Calculations on a surface O atom (bonded to 3 La, and to Si of the adsorbate; 0.6 Å above the adsorbate-free surface's top heavy atom) beside intact adsorbed SiMe2(NMe2)2 on bare hexagonal La2O3(0001) (coverage 0.83 per nm²) with PBEsol ΔSCF on r2SCAN+rVV10 geometries (remark: its lab check passed, but had no case like this; a little less sure, as it converged slowly) yield an O 1s BE (vs. E$_{vac}$ of the adsorbate-free surface, one-point calibration to experiment) of 534.61 eV.
Calculations on a Zn–Cl defect pair (ZnCu–ClO) in cuprite cuprous oxide (most stable configuration of each charge state) with r²SCAN (remark: not checked against measurements) yield a charge-state +1 relaxation volume, Fermi level pinned to the valence band edge of 15.0 Å³ and a V$_{rel}$ (q = +1, E$_{F}$ = CBM) of 17.9 Å³.
With rev-vdW-DF2, we obtain for gaseous Tb(C5H4SiMe3)3 (C5H4SiMe3 has SMILES C[Si](C)(C)c1cc[cH-]c1) (from the crystal with space group Pbca, 8 formula units per primitive cell) a total dipole moment μ$_{tot}$ of 0.41 D and an average length of the Tb–C bonds of 2.699 Å.
With PBEsol on r2SCAN geometries, we obtain for an additional platinum atom in the amorphous Al$_{2}$O$_{3}$ matrix (averaged over the lowest-energy site in each cell) (remark: not checked against measurements; a learned potential made the glass; charge or spin leaves the guest in some cells; an electronic state is unsure; this method may prefer other sites; inside a band) a transition level (+3/+4) above E$_{v}$ of -0.82 eV.
With optB88-vdW//rev-vdW-DF2, we obtain for the RuCl4 adsorbate on the aluminum-terminated (100) face of RuAl already covered by 14.9 additional aluminum atoms per square nanometer (supercell area of 1.07 nm²) (remark: the same calculation in rev-vdW-DF2 missed its lab check on clean surfaces; an adsorbed state may be short-lived; the layer is metastable) a surface binding energy of the adsorbate, E$_{b}$ (negative if bound) of -5.86 eV and a ΔΔE_ads vs. clean surface (positive = weaker binding) of 1.08 eV.
With r²SCAN, we obtain for an O atom (bonded to 4 Zn; 3.36 Å from the defect) at an O vacancy with one H 4.0 Å away (charge -1; as H on metal; the missing O was bonded to 4 Zn; the metals nearest to the vacant site are In at 1.9 Å, Zn at 2.0 Å, Zn at 2.0 Å, Zn at 2.0 Å and In at 3.2 Å) in amorphous ternary oxide containing indium and zinc in a mole ratio of 1 to 5 (remark: not checked against measurements; a learned potential made the glass; it may ionize in a larger cell; metals trap two of the electrons, and in HSE06 such forms are almost never as stable as charge +1; without the cell's charged background, about 0.2 eV higher per unit of positive charge; with the core hole its sign may differ) a ΔE$_{B}$(O 1s, initial state) with respect to the pristine-film O average of -0.16 eV and an O 1s BE shift (initial state only, same atom, defective minus pristine) of -0.15 eV.
With RPBE//rev-vdW-DF2, we obtain for the reaction C2H2* → 2 CH* on Si/Ti-terminated C54-TiSi2(131) (axes a < b < c) an activation barrier relative to the adsorbed reactant of 1.25 eV and a transition-state energy referenced to the vapor-phase reactant of -1.00 eV.
Calculations on a Ga atom (bonded to 4 O; 2.57 Å from the defect) at two interstitial H from a split H2 (charge 0; as one H on metal and a hydroxyl; the metals nearest to either H are Zn at 1.7 Å, Zn at 1.7 Å, Zn at 2.3 Å, Ga at 2.4 Å and Ga at 2.6 Å) in amorphous InGaZnO4 of low density (5.53 g/cm³) with LAK on r2SCAN geometries (remark: such values missed their lab check; a learned potential made the glass) yield a ⁷¹Ga NMR quadrupolar coupling parameter C_Q of 8.9 MHz.
Calculations on a Sb substitutional on Zn (SbZn) in cubic MgSe$_{8}$Zn$_{7}$ in F$\bar{4}$3m (ordered compound, not a random alloy, Wyckoff site 4b, 4 × Se at d$_{avg}$ = 2.47 Å) with HSE06 (remark: a charge may not be stable) yield a lowest stable charge state of -1 e.
With PBEsol on HSE06 geometries, we obtain for an O vacancy (charge +2; 3.4 Å into the amorphous SiO2 from the interface; nearest its centre are O at 2.5 Å, Si at 2.6 Å and O at 3.1 Å) in a stack of m-HfO$_{2}$(001) on a-SiO$_{2}$ (remark: atoms' shifts narrowly missed their lab check; one small model of the interface; atoms move off their sites) an initial-state Si 2p BE with the defect minus that without it, for one atom 3.5 Å from the defect center of 1.10 eV, an initial-state contribution to the defect-induced O 1s binding-energy shift ΔE$_{B}$ of an individual atom 3.6 Å from the defect center (algebraically lower of 2 distinct shifts at that distance) of 0.54 eV, a defect-induced ΔE$_{B}$(O 1s) (initial state, one atom 3.6 Å from the defect center, higher of 2 distinct values there) of 1.03 eV, an initial-state contribution to the defect-induced O 1s binding-energy shift ΔE$_{B}$ of an individual atom 3.7 Å from the defect center (algebraically lower of 2 distinct shifts at that distance) of 0.73 eV, a defect-induced ΔE$_{B}$(O 1s) (initial state, one atom 3.7 Å from the defect center, higher of 2 distinct values there) of 1.36 eV and a defect-induced Si 2p XPS binding energy shift in the initial-state approximation for an atom located 3.8 Å from the center of the defect, ranked 3rd of the 3 types there in descending order of value of -0.08 eV.
With PBEsol on HSE06 geometries, we obtain for an Y–La defect pair (YAl–LaAl) in sapphire (alumina) (charge +1, spin 1/2, about C1 symmetry, nucleus: Y with 10 O at 2.02 to 3.06 Å, part of the defect, 2.51 Å from the atom with the most spin) (remark: the isotropic part lacks core polarization) a ⁸⁹Y isotropic hyperfine coupling constant of 4.67 MHz and an Y-89 axial HFCC b (A∥ = a$_{iso}$ + 2b) of -0.59 MHz.
With HISS, we obtain for a Si dangling bond (backed by three Si, a centre of the Pb family) with As in place of the Si near the interface of Si(001)/SiO$_{2}$ interface, model 3 (0.9 Å from interface 1 on the Si side) (remark: one site in one model; not checked against measurements) a passivation reaction energy (negative if exothermic) exchanging atoms with grey As and Si (Fermi level at mid-gap of Si) of -1.62 eV.
With r²SCAN, we obtain for interstitial H in CaF2 in Fm-3m (charge +1, D2h symmetry) a mean separation of the defect's hydrogen atom from 2 neighbouring fluorine atoms of 1.125 Å, a H···F distance from the defect H atom to the nearest acceptor it points toward of 1.126 Å and a net integrated spin magnetization of 0 μB.
With RPBE, we obtain for Ti diffusion along the Σ7 (0001) twist grain boundary in hcp Ru (remark: the same calculation in r2SCAN missed its lab check) a ΔE$_{seg}$ (reference: most stable solute site in bulk Ru, negative = segregation favored) of -0.34 eV.
Calculations on the oxidation of the Si–Si bond in the silicon cluster model SiF$_{3}$-SiH$_{2}$F by HO$_{2}$⁻ in aqueous solution (extra explicit H2O: 3, etchant: 1 mol/L, reaction type: multistep oxidation) with ωB97M-V/SMD//B3LYP-D4 (remark: this method missed its lab check) yield a Gibbs free energy of the product complex relative to the separated reactants at 25 °C of -655.1 kJ mol⁻¹.
With r2SCAN+rVV10, we obtain for the band of the O-H stretch of OH bonded to Hf (the higher in wavenumber of 2 such; one mode per cell) at the reacting site before the step O-H* + O-Hf(OH)3* → (O)2Hf(OH)2* + H2O (earlier: HfCl4 binds at O-H and loses Cl as HCl, then H2O replaces the grafted group's Cl with OH, releasing HCl (three times)) on amorphous SiO$_{2}$ with 4.1 OH/nm² (1.5 nm² per periodic cell) (remark: not checked against measurements; one small patch, and a learned potential made the glass) a per-cell infrared absorption intensity for light polarized normal to the surface of 140 km/mol.